First-principles data

MnV(1 1 0) surface (Pm-3m), 10.2 Å thick film
functional: GGA-PBEsol
remark: doubtful
work function: 4.80 eV

CoRu3Mo3(11-20) surface (R3m), 6.7 Å thick film
functional: GGA-PBEsol
work function: 4.26 eV

CaAlSi, (11-20) film, about 10 Å thick (on the ordered crystal's own axes), with Cd for the outermost Ca
functional: MS2
work function: 4.78 eV

B27 TiSi(0 0 1) surface, 7.4 Å thick film
functional: GGA-PBE
work function: 4.08 eV

Co3Ge2(11-20) surface (P-6m2), 3.9 Å thick film
functional: GGA-PBE
work function: 4.76 eV

NiAs-type CrTe(11-20) surface, 4.0 Å thick film
functional: GGA-PBEsol
work function: 4.23 eV

CuO, (101) surface slab, approx. thickness 8 Å, Se instead of the outermost O
functional: GGA-PBEsol
work function: 4.96 eV

TaW2(10-10) surface (P-3m1), 11.8 Å thick film
functional: GGA-PBEsol
work function: 4.30 eV

MgIn2N2 (R-3m), (11-20) surface, 10.0 Å film
functional: GGA-PBEsol
remark: doubtful
work function: 4.02 eV

VTaN2(11-20) surface (P-6m2), 4.3 Å thick film
functional: GGA-PBEsol
work function: 4.24 eV

NiPtCo2Fe2(0 1 0) surface (Amm2), 3.6 Å thick film
functional: r²SCAN
work function: 4.63 eV

YCu, (110) film, about 7 Å thick, with Zn for the outermost Y
functional: LDA
work function: 4.46 eV

LiRhAl2 (Fm-3m), (110) surface, 12.7 Å film
functional: GGA-PBE
work function: 4.25 eV

ordered FeS0.5Se0.5 (P4mm), nanosheet, number of layers: 1
functional: GGA-PBE
remark: doubtful
work function: 4.33 eV

FeCoB2 (Amm2), (010) surface, 5.7 Å film
functional: r2SCAN+rVV10
remark: doubtful
work function: 4.55 eV

TiS(10-10) surface (P6_3/mmc), 11.3 Å thick film
functional: GGA-PBE
work function: 3.96 eV